Compound & Space group & Case & Theory & Remark & Result \\
\hline
ScPt3Al2 & P6_3/mmc & neutral platinum-on-scandium antisite, 48 atoms per supercell, pure elements as reference & rMS-RPBEl & doubtful: it includes the strain energy of another functional's geometry & energy of formation 3.34 eV \\
TiPt2S3Se3 & Cm & neutral selenium-on-platinum antisite (next to 3 S and 3 Se), supercell of 27 atoms & rSCAN & - & calculated maximum gap around the Fermi energy 0.714 eV; calculated HOMO-LUMO gap 0.714 eV \\
MgHg4Te5 & Cm & neutral magnesium self-interstitial, 30 atoms per supercell, pure elements as reference & PET-MAD-S 1.6 (machine-learned potential) & - & energy of formation 0.02 eV \\
K2MgSnTe4 & I-42m & neutral vacant magnesium site, supercell of 32 atoms & MGGAC & doubtful & net magnetic moment of the simulation cell (spin only) 2 μ_B \\
Ca2Rh3Pt & R-3m & - & LDA & - & electronic DOS in a window of about ±0.4 eV centered on the Fermi energy 0.890 states/eV per atom \\
Sc2IrPt & Cmmm & neutral vacant iridium site, supercell of 32 atoms & r2SCAN+SOC & - & electronic DOS in a window of about ±0.4 eV centered on the Fermi energy 0.466 states/eV per atom \\
(100)-oriented Au5Cu surface & Cmmm & thickness t = 9.8 Å & PET-OMat-S (machine-learned potential) & - & surface energy 0.95 J/m^2 \\
In2AsSb & C2/m & - & HSEsol & - & electronic DOS in a window of about ±0.2 eV centered on the Fermi energy 0.468 states/eV per atom \\
FeNi2W & P4/mmm & Mn substituting for Fe, 12.5% Mn & PBEsol & - & electronic DOS in a window of about ±0.4 eV centered on the Fermi energy 0.768 states/eV per atom \\
PdF4 & Fdd2 & (100) surface, 13.8 Å film & HSE06 & doubtful: the k-points may have missed a band edge, or a crossing of bands & calculated direct gap E_g,dir 1.683 eV \\
Hf4S3Se5 & P3m1 & substitutional phosphorus impurity at the selenium site (site 4 of 5), on 1 of 20 sublattice sites & r2SCAN+D3(BJ) & doubtful: the moment doesn't fit the electron count, so bands are partly filled on this k-mesh & net magnetic moment of the simulation cell (spin only) 0.544 μ_B; largest on-site spin moment 0.112 μ_B \\
Zr2AgAl2 & P4/mbm & neutral Ag-on-Al antisite, 40-atom cell, from the pure elements & PET-MAD-S 1.6 (machine-learned potential) & - & energy of formation 1.35 eV \\